DFT results

BH3(ads) → BH2(ads) + H(ads) on Mo(110) at a Cl precoverage of 8.9 nm⁻², 1.12 nm² cell by r²SCAN+rVV10//rev-vdW-DF2 (remark: the same calculation in rev-vdW-DF2 missed its lab check on clean surfaces' barriers) => energy of the transition state less that on the clean surface, both relative to the gas 1.72 eV
reaction Ru(EtCp)(dmpd)* → Ru(EtCp)* + dmpd* on Ru(0001) precovered with 1.3 (EtCp) per nm², 1.59 nm² cell, dmpd: 2,4-dimethylpentadienyl by rev-vdW-DF2 (remark: this method missed its lab check on clean surfaces' barriers; only an estimate, as no saddle converged; the clean surface's value is doubtful; it binds differently on the clean surface) => energy of the transition state less that on the clean surface, both relative to the gas 1.79 eV